DFT results

C-type yttrium sesquioxide, Fe substituting for Y, charge +1, spin 2, on the Y site with 6 O at a mean 2.28 Å, about Ci symmetry, nucleus: Fe with 6 O at 1.94 to 2.26 Å, part of the defect and with the most spin | hybrid DFT (HSE06) (remark: transition-metal guests' couplings missed their lab check; the orbital term is left out, and may be large) | isotropic ⁵⁷Fe hyperfine coupling a: -12.7 MHz | axial ⁵⁷Fe hyperfine coupling b (A∥ = a + 2b): 2.71 MHz